Simulation summary

decomposition of adsorbed cyclo[C(CC)CCHCHCHCH] to adsorbed cyclo[CCCHCHCHCH] and adsorbed C2 on Mo(111) / r2SCAN+rVV10//rev-vdW-DF2 (remark: the same calculation in rev-vdW-DF2 missed its lab check) / activation barrier from the adsorbed reactant 0.80 eV
elementary step Al(CH₃)₂BrCl* + * → Al(CH₃)₂Br* + Cl* on Al₃Ta(110) with Al termination / r2SCAN+rVV10//rev-vdW-DF2 (remark: the same calculation in rev-vdW-DF2 missed its lab check; an earlier saddle may be higher) / activation barrier from the adsorbed reactant 0.61 eV
reaction Mo(N(CH3)2)3(NH)* → Mo(N(CH3)2)3* + NH* on Mo/N-terminated β-Mo2N(001) / r2SCAN+rVV10//rev-vdW-DF2 (remark: the same calculation in rev-vdW-DF2 missed its lab check) / activation barrier from the adsorbed reactant 1.21 eV
the reaction Ni(CO)4* → Ni(CO)3* + CO* on Al/Ni-terminated NiAl(110) / RPBE//rev-vdW-DF2 (remark: the reactant is unbound in this method, so this means little) / activation barrier from the adsorbed reactant 0.29 eV
reaction Hhfac* → hfac* + H* on Rh(111), Hhfac: hexafluoroacetylacetone (enol), hfac: hexafluoroacetylacetonate / rev-vdW-DF2 (remark: this method missed its lab check) / activation barrier from the adsorbed reactant 0.86 eV / energy of the transition state relative to the gas-phase reactant -1.04 eV
the reaction AlH2(Cp)* → AlH(Cp)* + H* on Al-terminated RuAl(100) / RPBE//rev-vdW-DF2 (remark: the saddle has no imaginary mode on a rigid slab) / activation barrier from the adsorbed reactant 0.92 eV / energy of the transition state relative to the gas-phase reactant -0.68 eV
reaction (MeCp)* → cyclo[C(CH2)CHCHCHCH]* + H* on Sc/Si-terminated ScSi(010) (axes c < a < b) / rev-vdW-DF2 (remark: this method missed its lab check) / activation barrier from the adsorbed reactant 0.96 eV
the reaction CHCHC* → CHC* + CH* on Ir(211) / optB88-vdW//rev-vdW-DF2 (remark: the same calculation in rev-vdW-DF2 missed its lab check) / activation barrier from the adsorbed reactant 1.43 eV
splitting of Al(C₂H₅)Br* into AlBr* and C₂H₅* on the Al₃Ti(110) surface with aluminum as the outermost layer / RPBE//rev-vdW-DF2 / activation barrier from the adsorbed reactant 0.46 eV
elementary step C₂H₆* + * → C₂H₅* + H* on NiSi₂(111) with Si termination / rev-vdW-DF2 (remark: this method missed its lab check) / activation barrier from the adsorbed reactant 1.51 eV / energy of the transition state relative to the gas-phase reactant 1.31 eV
the reaction CHCN* → CH* + CN* on Si-terminated CoSi2(111) / rev-vdW-DF2 (remark: this method missed its lab check) / activation barrier from the adsorbed reactant 1.36 eV
reaction NiCp(NO)* → Ni(cyclo[CCHCHCHCH])(NO)* + H* on Ni/Si-terminated NiSi(111) / r2SCAN+rVV10//rev-vdW-DF2 (remark: the same calculation in rev-vdW-DF2 missed its lab check) / activation barrier from the adsorbed reactant 1.68 eV / energy of the transition state relative to the gas-phase reactant -1.58 eV